[DFT (LDA)] Sn6GeSi5 (space group P3m1), neutral Sn vacancy (site 5 of 6), 36-atom simulation cell, with respect to the elemental phases (remark: doubtful: it includes the strain energy of another functional's geometry): E_f = 3.81 eV
[PET-OMat-S (machine-learned potential)] Ge2BiGaTe5 (space group R3m), neutral Ge vacancy (site 2 of 2), 36-atom simulation cell, with respect to the elemental phases (remark: doubtful: it includes the strain energy of another functional's geometry): E_f = 0.72 eV
[DFT (LDA)] Cd5ZnS3Te3 (space group Cm), neutral Te on the Cd site (site 4 of 5), 36-atom simulation cell, with respect to the elemental phases (remark: doubtful: it includes the strain energy of another functional's geometry): E_f = 2.20 eV
[r2SCAN+SOC] IrPtGe (space group F-43m), neutral Ge on the Pt site, 24-atom simulation cell, with respect to the elemental phases (remark: doubtful): E_f = 1.75 eV
[DFT-HSE06] LaYAuZn (space group F-43m), neutral La on the Au site, 32-atom simulation cell, with respect to the elemental phases (remark: doubtful: it includes the strain energy of another functional's geometry): E_f = 2.67 eV
[DFT-HSE06] La4As2SbBi (space group P2/m), neutral H in an interstitial position, 32-atom simulation cell, with respect to the elemental phases (remark: doubtful: it includes the strain energy of another functional's geometry): E_f = 0.70 eV
[DFT-HSE06] NaC2O2 (space group P21/c), neutral O vacancy (3-fold site), 40-atom simulation cell, with respect to the elemental phases (remark: doubtful: it includes the strain energy of another functional's geometry): E_f = 4.33 eV
[TM] RuRhTe4 (space group P21/c), neutral Te vacancy (next to 2 Rh, 1 Ru and 1 Te), 24-atom simulation cell, with respect to the elemental phases (remark: doubtful: it includes the strain energy of another functional's geometry): E_f = 2.62 eV